1. gas-phase reaction Pt(MeCp)(CH3)3 → Pt(MeCp)(CH3) + C2H6: ωB97M-V//PBE0-D3(BJ) (remark: not checked against measurements; a ground state's spin is unsure) reaction enthalpy at 298 K 94.6 kJ mol⁻¹
2. scission of chemisorbed CH2OH into adsorbed CHOH and adsorbed H on CsCl-type RuSi(110) with Ru/Si termination: rev-vdW-DF2 (remark: not checked against measurements) reaction energy for separately adsorbed reactants and products 0.09 eV
3. germanium, (C_Ge + Al_Ge) complex, at the measured lattice, charge -1, atom: Ge with 3 Ge at 2.44 to 2.47 Å and 1 Al at 2.50 Å, 2.5 Å from the defect: r²SCAN net Bader charge on Ge in the ground state -0.44 e, change in Ge Bader charge relative to the perfect crystal -0.44 e
4. aqueous complex formation ([Ba(H2O)9]^2+ + H2PO4^- = [Ba(H2PO4)(H2O)8]^+ + H2O), ligand, in any protonation state: phosphate: LC-ωPBE-D3(BJ)/SMD//B3LYP-D4 with no outer waters (remark: the same calculation in ωB97M-V/SMD missed its lab check; the method's mean absolute error on like measurements is 8.8 log units) log10 of the complex formation constant at 25 °C 0.6
5. Cl doping on the O site in an amorphous Al2O3 capacitor stack with Mo(110) electrodes on both sides, in the a-Al2O3 dielectric, 9.0 Å from the terminating plane of the electrode at interface 2, first shell of 3 Al, density per area 8.9×10¹³ cm⁻²: r²SCAN (remark: one site in one model; the defect moves or rebonds away from this site; includes a wider rearrangement of the stack; a lone defect's would differ; not checked against measurements) formation energy at the Fermi energy of the electrode, using Cl2 and O2 molecules as chemical potential references 3.64 eV
6. the reaction CH3OH* → CH3O* + H* on Si-terminated IrSi(011) (axes b < a < c): optB88-vdW//rev-vdW-DF2 (remark: not checked against measurements) reaction energy for separately adsorbed reactants and products -0.79 eV
7. HCOOH precursor or reactant on an unpassivated monoclinic ZrO2(-111) surface, molecularly adsorbed at 0.75 per nm²: r2SCAN+rVV10 (remark: at best metastable, as a reacted form is lower in r2SCAN+rVV10) shortest O_ads–Zr_surf bond distance 2.09 Å, shortest C_ads–O_surf bond distance 1.41 Å, largest adsorption-induced change in C-O bond length 0.140 Å, largest adsorption-induced change in O-H bond length -0.003 Å, largest adsorption-induced change in C-H bond length -0.002 Å
8. 180°-twisted (antiparallel) SnS2 bilayer whose stacking slides from AbC AcB to AbC BaC, biaxial strain of +2%, stacking sequence read from the bottom up, capital letters denote anions: r2SCAN+rVV10 (remark: this method missed its lab check) shear domain wall width (Frenkel-Kontorova model) 3.53 nm
9. 4H-silicon carbide, point defect Co_Si, 4H polytype, charge -1, spin 2, on the hexagonal site of Si, about Cs symmetry, nucleus: Si with 4 C at 1.84 to 1.90 Å, 3.08 Å from the atom with the most spin: HSE (remark: the ground state is unsure) spin-up minus spin-down electron count in the atom's Voronoi cell 0.017 electrons, l = 0 projected spin population in the atom's PAW sphere 0.001 electrons, atomic p spin population ρ_p (PAW sphere) 0.005 electrons, atomic d spin population ρ_d (PAW sphere) 0.004 electrons
10. PCl3 adsorbed on bare Ir(111), coverage 0.98 per nm², reacted: split into PCl (on Ir) and 2 × Cl (on Ir), 2 P-Cl bonds opened: r2SCAN+rVV10 (remark: this method missed its lab check; other products may be lower) energy change on reactive adsorption of the gas-phase molecule (negative if exothermic) -4.29 eV
11. fluorinated m-HfO2(-111) with 18.3 F/nm², ligand transfer F* + Si(CH3)4 → CH3* + SiF(CH3)3, which hands CH3 to a top Hf atom (originally bonded to 5 F and 3 O), cell area 1.31 nm²: HSE06-D3(BJ)//r2SCAN+rVV10 (remark: not checked against measurements; the starting site has a lower form; the surface is metastable, as it has a lower form) E_ads before reaction (negative = bound) -0.48 eV, energy of the separated products relative to the separated reactants, in the most stable surface configuration found 0.65 eV
12. gas-phase reaction CH3CHCH2 → CH2CH + CH3: ωB97M-V//PBE0-D3(BJ) (remark: not checked against measurements) reaction enthalpy at 298 K 426.4 kJ mol⁻¹